{"compound": "NiPSe", "space_group": "No. 60", "method": "r2SCAN", "density ρ [g/cc]": 5.26, "energy above the convex hull of competing phases [meV atom⁻¹]": 28, "atomisation energy per atom [eV per atom]": 3.87}
{"compound": "Ni12Ga4B", "space_group": "No. 123", "method": "PBEsol", "magnetization M [μB per atom]": 0.00}
{"compound": "Ba2NiGe2", "space_group": "No. 57", "method": "r2SCAN", "magnetization M [μB per atom]": 0.00}
{"compound": "FrSiON", "space_group": "No. 64", "method": "r2SCAN+D4", "enthalpy of formation [eV per atom]": -1.65}